DFT results

formula	case	method	remark	ν̃_harm of the band's lowest-wavenumber component [cm-1]	harmonic vibrational frequency of the band's highest mode [cm-1]
α-cristobalite SiO2(101) with 4.9 single silanols per nm²	band of the O-H stretch of weakly hydrogen-bonded OH bonded to Si (2 modes per cell) at the reacting site before the step B-O-H* + HfCl4 → B-O-HfCl3* + HCl (earlier: BCl3 binds at O-H and loses Cl as HCl, then H2O replaces the grafted group's Cl with OH, releasing HCl (twice)), 1.6 nm² cell	r2SCAN+rVV10	such values missed their lab check in r2SCAN+rVV10	3742	3759